With PBEsol on r2SCAN+rVV10 geometries, we obtain for the W/o-Hf$_{0.5}$Zr$_{0.5}$O$_2$/W stack in short circuit ((001)-oriented Pca2_1 film, (110)-oriented metal) (film of 8 cation layers, cation-ordered alloy, lattice-matched bcc W, sharp interfaces and one domain, cubic fluorite as the P = 0 reference, first metal plane of the top electrode made of Nb, P up, toward the top interface) (remark: not checked against measurements) a ΔSBH_n (top interface, relative to unmodified) of -0.73 eV.